1. vitreous Al2SiO5, reaction Al-O + HBr → Al-Br + H-O of one molecule with one Al-O bond, at one 2.09 Å bond picked for a low transition state, with the attacked Al bonded to 5 O, and the leaving O to 1 Si and 2 Al at angles of 92° and 132° to the bond, with the molecule beside it, before it reacts: r²SCAN+rVV10 (remark: a learned potential made the glass) d(Al–O) between the attacked and leaving atoms 2.11 angstrom, distance from the molecule-derived Br to the attacked Al site 3.55 angstrom, separation of the migrating hydrogen from the molecule-derived bromine 1.49 angstrom, r(leaving O···transferred H) 4.78 angstrom